DFT results

Task: estimate the r2SCAN result for CrRu2Rh6 (C2/m) (+2.4% biaxial strain parallel to (001), zero out-of-plane strain) (remark: doubtful).
Answer: strain energy per atom 30.73 meV atom⁻¹

Q: What does r2SCAN give for GeSc2S4 (C2/m)?
A: The density ρ is 3.189 g/cc, the average nearest-neighbour interatomic distance is 2.556 Å, the length of lattice vector a is 13.97 Å, the cell parameter along the b axis is 3.732 Å, the unit cell dimension c is 6.456 Å and the angle between the a and c axes of the conventional cell is 115.9 °.

Task: estimate the SevenNet-0 (machine-learned potential) result for KAgHgS2 (P1).
Answer: enthalpy of formation -0.49 eV per atom

Q: What does rev-vdW-DF2 give for In4Ga2Se5S (P3m1) (at 4 gigapascals)?
A: The volume is 24.9 Å³ per atom.